First-principles data

Ag1 Al1 Mg2 Te4 (I-42m, No. 121) by DFT-HSE06 → computed minimum direct band gap 2.63 eV, computed E_gap with SO coupling 2.40 eV
strontium tellurate (SrTeO4) (Pbcn, No. 60) by DFT-HSE06 → computed minimum direct band gap 4.46 eV, computed E_gap with SO coupling 4.44 eV, ρ 5.01 g/cm^3, formation energy ΔEcp relative to the most competing phases -130 meV per atom
Ag2 Be1 Ge1 S4 (I-4, No. 82) by DFT-HSE06 → computed minimum direct band gap 2.66 eV
K2NiF4-type barium orthostannate by DFT-HSE06 → computed minimum direct band gap 4.71 eV, computed E_gap with SO coupling 4.36 eV